Within rev-vdW-DF2, the reaction CHCHCCHCHCO* → CHCHCCHCH* + CO* on Rh(100) is found to have a C–C separation in the transition state of the bond undergoing scission of 1.72 Å, an abs(ν<sub>imag</sub>) at the TS, rigid slab of 341 cm⁻¹, a net Bader charge of the adsorbate at the transition state of -0.64 e and a ZPE correction to the forward barrier of -0.04 eV.